Crystal, Symmetry, System, Theory, Result
triclinic C14H12O8S4, P-1, -1% axial strain in the [001] direction, r2SCAN+D3(BJ), maximum first-shell bond length around sulfur 1.758 Å
monoclinic TiMn2S4, Cm, (001)-plane biaxial strain: +1.6%, r2SCAN meta-GGA, maximum first-shell bond length around sulfur 2.682 Å; lattice strain perpendicular to the (001) planes -1.144 %
monoclinic Hg2SO4 (mercurous sulfate), P2/c, -0.8% axial strain in the [010] direction, r2SCAN+D3(BJ), maximum first-shell bond length around sulfur 1.508 Å
orthorhombic Cd2Zn2SSeTe2, Amm2, (001)-plane biaxial strain: -2.4%, GGA-PBEsol, maximum first-shell bond length around sulfur 2.540 Å; lattice strain perpendicular to the (001) planes 3.029 %
Ba2CaNbS6, C2/m, at 1 GPa, r2SCAN meta-GGA, maximum first-shell bond length around sulfur 2.721 Å; ΔV/V -1.887 %
monoclinic Sn3TiS4Te4, C2, (100)-plane biaxial strain: +0.75%, r2SCAN meta-GGA, maximum first-shell bond length around sulfur 2.671 Å; lattice strain perpendicular to the (100) planes -0.873 %
monoclinic S (sulfur), C2/c, pressurized to 3 GPa, HSE06+D3, maximum first-shell bond length around sulfur 2.125 Å; ΔV/V -20.17 %
monoclinic Sn2ZrS2Se4, Cm, pressurized to 4 GPa, HSE06+D3, maximum first-shell bond length around sulfur 2.608 Å; ΔV/V -11.54 %
triclinic Ag4SiGeS6, P1, -2% axial strain in the [100] direction, r2SCAN meta-GGA, maximum first-shell bond length around sulfur 2.638 Å; average strain perpendicular to the loading direction 0.679 %
orthorhombic InBiCa2S5, Cmc21, pressurized to 4 GPa, HSE06 hybrid DFT, maximum first-shell bond length around sulfur 3.302 Å; ΔV/V -6.846 %
triclinic SrSbS4, P-1, (001)-plane biaxial strain: -1.5%, r2SCAN meta-GGA, maximum first-shell bond length around sulfur 2.788 Å; lattice strain perpendicular to the (001) planes 0.936 %
monoclinic Cr2TiS6, C2/m, -0.75% axial strain in the [010] direction, rVV10, maximum first-shell bond length around sulfur 2.442 Å; average strain perpendicular to the loading direction 0.203 %
Ti2NbMoS8, Pmm2, +2% uniaxial strain along [100], r2SCAN+rVV10, maximum first-shell bond length around sulfur 2.474 Å; average strain perpendicular to the loading direction -0.461 %
orthorhombic Cu2ZnGeS4 (copper zinc germanium sulfide), Ama2, (100)-plane biaxial strain: -0.75%, r2SCAN meta-GGA, maximum first-shell bond length around sulfur 2.459 Å; lattice strain perpendicular to the (100) planes 0.821 %
Mg4SSe2Te, C222, +0.8% uniaxial strain along [001], r2SCAN meta-GGA, maximum first-shell bond length around sulfur 2.476 Å; average strain perpendicular to the loading direction -0.322 %
Hf2NbS5Te, Cm, -1.5% uniaxial strain along [100], r2SCAN+D3(BJ), maximum first-shell bond length around sulfur 2.543 Å; average strain perpendicular to the loading direction 0.258 %
monoclinic HgCu2SiSeS2Te, Cm, +1% axial strain in the [001] direction, HSE06 hybrid DFT, maximum first-shell bond length around sulfur 2.347 Å; average strain perpendicular to the loading direction -0.334 %
triclinic Tl4Cs4Te4SeS, P-1, (001)-plane biaxial strain: -1.5%, r2SCAN meta-GGA, maximum first-shell bond length around sulfur 2.635 Å; lattice strain perpendicular to the (001) planes 1.504 %